Simulation summary

Calculations on Hf on La's site next to a vacancy of O in hexagonal La2O3 [P-3m1] (charge 0, spin 1/2, on the O site with 4 La at a mean 2.39 Å, about Cs symmetry, nucleus: La with 7 O at 2.36 to 2.70 Å, 3.76 Å from the atom with the most spin) with r²SCAN on HSE06 geometries (remark: hardly checked against measurements for such a metal; this charge is never the stable one; the orbital term is left out, and may be large; the isotropic part lacks core polarization) yield an isotropic ¹³⁹La hyperfine coupling a of 12.3 MHz and an axial ¹³⁹La hyperfine coupling b (A∥ = a + 2b) of 1.93 MHz.